Simulation summary

PET-OMAD-S (machine-learned potential) run on tetragonal La2RhBi4 (P-4m2, tetragonal), neutral Bi monovacancy (site 3 of 3), 28-atom cell, from the pure elements finished: formation energy E_f = 1.66 eV
DFT (PBEsol) run on hexagonal Ti2RuAl3 (P63/mmc, hexagonal), neutral Al monovacancy, 36-atom cell, from the pure elements finished: formation energy E_f = 2.30 eV
PET-OMat-S (machine-learned potential) run on monoclinic SrNiGe2 (P2/m, monoclinic), neutral antisite Ni on the Ge sublattice (site 2 of 3), 32-atom cell, from the pure elements finished: formation energy E_f = 0.89 eV
r2SCAN+D3(BJ) run on trigonal MgCd4Zn3O8 (P3m1, trigonal), neutral Zn monovacancy (site 2 of 3), 48-atom cell, from the pure elements (remark: doubtful: it includes the strain energy of another functional's geometry) finished: formation energy E_f = 5.66 eV